Simulation summary

- hydrogen diffusion along the (20-21)[1-210] symmetric tilt grain boundary in hexagonal close-packed ruthenium: GGA-PBEsol (remark: the same calculation in r2SCAN missed its lab check) diffusion activation energy along [1-210], including any defect formation 0.10 eV, diffusion activation energy along [10-1-4], including any defect formation 0.95 eV, activation energy difference relative to bulk diffusion, along the easiest direction -0.48 eV, activation enthalpy of s·δ·D_gb relative to volume diffusion, lowest-energy direction -0.75 eV
- Cl–H bond scission in adsorbed HCl on Mo(110) with a Cl precoverage of 8.0 × 10^14 cm⁻², 1.12 nm² cell: r2SCAN+rVV10//rev-vdW-DF2 (remark: the same calculation in rev-vdW-DF2 missed its lab check on clean surfaces' barriers; an adsorbed state may be short-lived; the layer rearranges into a higher form than its reference, and a lower one may exist; the saddle is mainly another motion than the bond's breaking) activation barrier relative to the adsorbed reactant 0.49 eV
- gaseous IrCp(C2H4), name: (cyclopentadienyl)(ethylene)iridium: binary-encounter-Bethe (BEB) theory on G0W0 levels//ωB97X-D3(BJ) (remark: not checked against measurements) 50 eV total electron ionisation (EI) cross-section 25.7 Å², 70 eV total electron ionisation (EI) cross-section 26.6 Å², 100 eV total electron ionisation (EI) cross-section 25.5 Å², 200 eV total electron ionisation (EI) cross-section 20.0 Å², 500 eV total electron ionisation (EI) cross-section 11.6 Å², 1000 eV total electron ionisation (EI) cross-section 7.01 Å²
- reactant complex of the gas-phase ligand exchange MoO2(acac)2 + AlCl3 → MoO2(acac)Cl + Al(acac)Cl2, singlet; acac: acetylacetonate: ωB97X-V O–Al distance for the extra bond between the two reactants 1.84 angstrom, Mayer bond order (MBO) of the additional O–Al bond linking the reactants 0.67, q_Hirshfeld (first reactant fragment) 0.39 e
- unsupported (101) nanosheet comprising 6 cationic layers of t-ZrO2 (P42/nmc), indexed on a 3.6 × 3.6 × 5.2 Å cell, with 2 H2O taken up on each face, doped with 1 Ge for Zr per 45 Å² cell, dopants in the middle layers: r2SCAN+rVV10 (remark: not checked against measurements) Ge dissolution energy from rutile-phase GeO2, with monoclinic ZrO2 as by-product 0.411 eV per Ge
- wurtzite AlN (P63mc), Ge on Al's site next to a vacancy of N, net spin 1 μB at charge +1 and 0 μB at charge 0: HISS (remark: this method missed its lab check) (+/0) donor level above the valence band 3.98 eV, (+/0) donor level below the conduction band 2.64 eV
- HfZrO4 (Pc), Sc on Hf's site next to Sr on Hf's site, polar orthorhombic phase, Hf and Zr in alternate (001) planes, charge 0, spin 1/2, about C1 symmetry, nucleus: Zr with 7 O at 2.02 to 2.32 Å, 2.12 Å from the atom with the most spin: HSE (remark: a lower, rearranged state exists; the isotropic part is numerically unsure by about 3 MHz; the isotropic part lacks core polarization) A(⁹¹Zr) principal value (smallest in magnitude) 13.3 MHz, intermediate-magnitude principal value of the ⁹¹Zr hyperfine tensor 15.0 MHz, ⁹¹Zr hyperfine interaction tensor eigenvalue of greatest magnitude 16.8 MHz
- Ta(110) with a terrace F density of 0.8 per nm², etch step *TaO + *F → TaOF(g) (the Ta is an adatom, and takes F from the terrace), 1.23 nm² cell: r2SCAN+rVV10 (remark: not checked against measurements) net reaction energy after product desorption 5.67 eV, ΔE_r for forming the adsorbed products, before they desorb -0.35 eV, desorption energy of the gaseous reaction product 6.02 eV, reaction energy with the product kept adsorbed in its lowest-energy geometry found -0.48 eV, desorption energy of the gaseous product from its lowest adsorbed form found 6.16 eV